First-principles data

## Hf2SnC (hafnium tin carbide) in R3m, 119Sn Mössbauer resonance
r²SCAN results
δ(Sn) relative to CaSnO3 or SnO2: 2.05 mm/s
Mössbauer quadrupole splitting of tin: 2.38 mm/s
Vzz(Sn): -28.7 ×10²¹ V/m²
EFG asymmetry (Sn): 0.00

## Co3Rh5 in Cmmm
r²SCAN results
average Co Bader charge: 0.42 e
average Rh Bader charge: -0.25 e

## TiTe2 (titanium(IV) telluride) in R-3m
r²SCAN+rVV10 results
Vzz(Ti): -2.85 ×10²¹ V/m²
EFG asymmetry (Ti): 0.00
size of the Ti NMR quadrupolar coupling CQ: 17.0 MHz
highest-frequency Ti NQR line: 3.65 MHz
Vzz(Te): -12.4 ×10²¹ V/m²
EFG asymmetry (Te): 0.00

## Ti6Co5Pt in Immm
r²SCAN results
DOS(EF): 0.68 per eV per atom

## Ag3Ti3S8 in R-3m
r²SCAN results
mean imaginary part of the interband dielectric function from 800 to 2500 nm: 11

## La2MnRh3Ge4 in P-4m2
r²SCAN results
magnetization M: 0.0 μB/atom

## C2H16N4O18P2U2 in P-1
r²SCAN+rVV10 results
number of electrons in occupied 2p states per N atom: 2.9
VBM-referenced center of mass of the occupied N 2p partial DOS: -6.76 eV
number of electrons in occupied 1s states per H atom: 0.6
VBM-referenced center of mass of the occupied H 1s partial DOS: -5.09 eV
number of electrons in occupied 6d states per U atom: 1.7
VBM-referenced center of mass of the occupied U 6d partial DOS: -3.13 eV

## CaTi2Bi2O in P4/mmm
r²SCAN results
Vzz(O): 1.21 ×10²¹ V/m²
EFG asymmetry (O): 0.95
size of the O NMR quadrupolar coupling CQ: 0.750 MHz
highest-frequency O NQR line: 0.200 MHz

## CuMg3O4 in Pm-3m
r²SCAN results
Cu 3d partial density of states at the Fermi level per eV per Cu atom: 0.70
O 2p partial density of states at the Fermi level per eV per O atom: 0.12

## Ca2Cu3AgSn4 in P-4m2
r²SCAN results
R(450 nm): 46 %
R(550 nm): 40 %
R(633 nm): 63 %
R(650 nm): 65 %

## HfIr2 in I4_1/amd
r²SCAN results
shortest Hf–Ir distance: 2.73 Å

## Ba5In2Sn in I4/mcm
r²SCAN results
magnetization: 0.054 T
spin polarization of the density of states at the Fermi level: 56 %

## GaSbO3 in Pcca
r²SCAN shifted to the HSE06 gap results
theoretical optical absorption onset relative to Eg: 0.68 eV
direct absorption onset at α = 10 μm⁻¹: 4.37 eV
direct absorption coefficient at 589 nm: 0.00 per μm
ideal solar conversion efficiency of a 0.5 micron thick PV cell without phonon-assisted absorption: 1.6 %

## AgMnF4 in P2_1/c
r²SCAN+U results
hole effective mass at 13° from [101]: 3.3 m_0
hole eff. mass (b direction): 4.2 m_0
hole effective mass at 10° from [10−1]: 7.7 m_0

## Ag5(AsO4)Se in P4/nmm
r²SCAN results
me*: 0.23 m_0

## Ba6Pt3Sb in P2_1/m
r²SCAN results
ρλ along the worst axis: 105 ×10⁻¹⁶ Ω m²

## CaLaPd5Sn2 in P4/mmm
r²SCAN results
CIE 1976 lightness: 80
a*: -8
b*: 3
chroma C*: 8

## Cs2NaTbCl6 in Fm-3m
HSE06 results
remark: 4f levels left out
theoretical smallest direct band-gap energy Eg,dir: 6.55 eV

## Pd6In2As in P-62m
r²SCAN results
theoretical bandgap: 0.0 eV

## RbBaYCl6 in P-31c
r²SCAN+rVV10 results
atomic volume: 35 Å³ per atom

## SmCrS3 in Pnma
r²SCAN results
remark: 4f levels left out
energy above the ground-state hull: 0.0 meV/atom
ρ: 5.29 g/cm3
non-4f contribution to the total magnetic moment: 0.00 μB per formula unit

## Rb2NaTlCl6 in P2_1/c
r²SCAN+rVV10 results
number of electrons in occupied 4p states per Rb atom: 6.0
VBM-referenced center of mass of the occupied Rb 4p partial DOS: -8.15 eV
number of electrons in occupied 6s states per Tl atom: 1.0
VBM-referenced center of mass of the occupied Tl 6s partial DOS: -5.48 eV
number of electrons in occupied 6p states per Tl atom: 1.3
number of electrons in occupied 3p states per Cl atom: 5.6

## CeYS2F2 in P4mm
r²SCAN results
magnetization M: 0.2 μB/atom

## Na2PmBiS4 in P2/m
r²SCAN shifted to the HSE06 gap results
remark: 4f levels left out
direct absorption onset at α = 1 μm⁻¹: 3.01 eV
theoretical optical absorption onset relative to Eg: 0.37 eV
direct absorption onset at α = 10 μm⁻¹: 3.62 eV
direct absorption coefficient at 589 nm: 0.00 per μm
ideal solar conversion efficiency of a 0.5 micron thick PV cell without phonon-assisted absorption: 4.2 %

## Fe3NiRh12 in P4/mmm
r²SCAN results
on-site magnetic moment m_Ni: 1.01 μB

## MgHfB4 in P6/mmm
r²SCAN results
atomic volume: 10 Å³ per atom

## Tl2U2SnSe6 in C2/m
r²SCAN+rVV10 results
number of electrons in occupied 5s states per Sn atom: 1.9
mean energy of the filled tin 5s states measured from the Fermi level: -5.71 eV
number of electrons in occupied 5p states per Sn atom: 1.6
number of electrons in occupied 4p states per Se atom: 4.4
mean energy of the filled selenium 4p states measured from the Fermi level: -2.86 eV

## CaYZn10 in Pmmm
r²SCAN results
R(450 nm): 60 %
R(550 nm): 57 %
R(633 nm): 57 %
R(650 nm): 56 %

## NbBr3F6 in P-1
r²SCAN+rVV10 results
average Nb Bader charge: 3.15 e
average Br Bader charge: 0.28 e
average F Bader charge: -0.67 e

## C3H5ClCu2N4S in C2/c
r²SCAN+rVV10 results
VB1–VB2 splitting: 0.00 eV

## EuPt4Ge12 in Im-3
r²SCAN results
Eu-site μ_spin magnitude (incl. SOC): 6.76 μB

## MoCrNi6 in Fmmm
r²SCAN results
Vzz(Mo): -2.96 ×10²¹ V/m²
EFG asymmetry (Mo): 0.13
size of the Mo NMR quadrupolar coupling CQ: 1.57 MHz
highest-frequency Mo NQR line: 0.471 MHz
Vzz(Cr): 0.83 ×10²¹ V/m²
EFG asymmetry (Cr): 0.39